First-principles data

- ordered ZrTe₀.₅S₀.₅Se, sheet: r2SCAN+rVV10 (remark: doubtful: the step to a band edge, which was taken from another method's bands, may not hold here) electron affinity (EA) 5.2 eV
- LiAg₃ [P6₃/mmc, No. 194], V_Li⁰, 24-atom supercell: GGA-PBEsol mean radial displacement of the defect's first coordination shell (positive outward) -0.016 Å, largest displacement of a host atom 0.017 Å
- ordered Hf₀.₅Ti₀.₅C [P4/mmm, No. 123], W_Ti, 1 of 8 replaced: WC mean density of states in a window of roughly ±0.4 eV centred on EF 0.206 states/eV per atom
- CaPd2As2 [I4/mmm], neutral As-on-Pd antisite, 25-atom cell: GGA-PBEsol mean density of states in a window of roughly ±0.4 eV centred on EF 0.365 states/eV per atom
- ordered PbTe₀.₅S₀.₅ [R-3m, No. 166], (11-20) surface, 8.7 Å slab: r²SCAN electron affinity (EA) 3.5 eV
- Cs₂LiGaH₆ [P-3m1, No. 164]: LDA mh* (harmonic average over directions) 0.730 m_e
- CdF₂, V_Cd⁰ in a sheet, 36-atom supercell: LAK M_tot per cell 2 Bohr magnetons, largest local magnetic moment (spin contribution) 0.163 Bohr magnetons
- MgHg₂ [I4/mmm, No. 139], (100) surface, 5.9 Å slab: GGA-PBE calculated Eg 0.0 eV; vs observed: bulk MgHg2 (tI6 (MoSi2), I4/mmm): band gap 0 eV (a metal, no gap)
- rhombohedral CrBr₃, sheet, 2 layers thick: r2SCAN+rVV10 VBM depth below vacuum 6.9 eV
- Y₃In₂Al₂GaN₈ [Cm, No. 8], Gaᵢ⁰, 32-atom supercell, referenced to the pure elements: r²SCAN defect formation enthalpy ΔHf 5.2 eV
- MoW2S3Te3, sheet: r²SCAN (remark: doubtful: it includes the strain energy of another functional's geometry) E_mix (reference: MoSTe and WSTe sheets of the same type) -2.495 meV/atom
- Ti₂CN [R-3m, No. 166], V_N⁰, 28-atom supercell: LDA mean density of states in a window of roughly ±0.4 eV centred on EF 0.303 states/eV per atom